(101) surface of α-cristobalite SiO2 with a single-silanol density of 4.9 nm⁻², C atom (in C7H12HfNO; bonded to H, 2 C and Hf; one of 5 alike) of the adsorbed product of the step O-Hf(C5H5)(NMe2)2* + H2O → O-Hf(C5H5)(NMe2)(OH)* + HNMe2 (earlier: HfCp(NMe2)3 binds at O-H and loses NMe2 as HNMe2), coverage 0.61 per nm²
functional: r²SCAN on r²SCAN+rVV10 geometries
remark: the product may have lower forms
net Bader charge of the carbon atom in the ground state: -0.18 e
Bader charge on C in the core-hole state, including the charge of the hole: -1.28 e
number of electrons gained by the adsorbate on core-hole formation from Bader analysis, which overestimates the charge transfer: 0.09
range of initial-state C 1s core-level shifts among like atoms (max − min): 0.11 eV